CoNiAg (space group Imm2), at the lattice parameters of CoNiCu; r2SCAN meta-GGA; lowest Γ-point phonon frequency excluding acoustic modes (imaginary reported as negative): 175.2 cm^-1
SrNiZn2 (space group R3m); HSE06 hybrid DFT; cell volume per atom: 21.5 A^3/atom